Computed values

crystal, symmetry, method, remark, result
AlNb2Mo2W, Cm, PET-MAD-S 1.6 (machine-learned potential), -, VRH shear modulus G 66.31 GPa; VRH Young's modulus 176.6 GPa; maximum zone-centre phonon frequency ω_max of the modelled cell 326.0 cm^-1; mixing energy relative to AlNb2Mo3 and AlNb2W3 in the Cmmm structure 8.891 meV per atom; νH 0.332; polycrystalline longitudinal sound velocity 5.131 km/s
CdZn2SeTe2, P3m1, DFT (PBEsol), -, VRH shear modulus G 19.75 GPa; VRH Young's modulus 52.34 GPa; C11 78.06 GPa; C12 34.60 GPa; C13 33.02 GPa; C33 91.93 GPa
Y5ScWO12, P1, PET-MAD-S 1.6 (machine-learned potential), -, VRH shear modulus G 70.59 GPa; VRH Young's modulus 182.9 GPa; maximum zone-centre phonon frequency ω_max of the modelled cell 799.2 cm^-1; mixing energy relative to Sc6WO12 and Y6WO12 in the R-3 structure 3.439 meV per atom; νH 0.295; polycrystalline longitudinal sound velocity 6.511 km/s
BaZn2GeAl, I4mm, SevenNet-0 (machine-learned potential), doubtful: it relaxed to a cell whose proportions differ from the given one's by over 8%, VRH shear modulus G 12.95 GPa; VRH Young's modulus 35.28 GPa; C11 59.90 GPa; C12 26.53 GPa; C13 36.94 GPa; C33 69.12 GPa
beryllium lithium gallium selenide (Be2LiGaSe4), I-42m, MACE-MPA-0+D3(BJ) (machine-learned potential), -, VRH shear modulus G 31.03 GPa; VRH Young's modulus 80.12 GPa; C11 85.46 GPa; C12 48.33 GPa; C13 51.81 GPa; C33 103.7 GPa
Ti2InZn, P4/mmm, PET-OMat-S (machine-learned potential), -, VRH shear modulus G 50.42 GPa; VRH Young's modulus 129.2 GPa; C11 150.5 GPa; C12 68.74 GPa; C13 77.84 GPa; C33 135.5 GPa
CdCN2, R-3m, r2SCAN meta-GGA, -, VRH shear modulus G 23.51 GPa; VRH Young's modulus 65.36 GPa; maximum zone-centre phonon frequency ω_max of the modelled cell 2076 cm^-1; νH 0.390; polycrystalline longitudinal sound velocity 5.240 km/s; transverse sound velocity vt of the polycrystalline aggregate 2.223 km/s
intermetallic CaCu2In, P4/mmm, PET-OMAD-S (machine-learned potential), -, VRH shear modulus G 23.83 GPa; VRH Young's modulus 63.14 GPa; C11 101.6 GPa; C12 36.97 GPa; C13 49.15 GPa; C33 70.77 GPa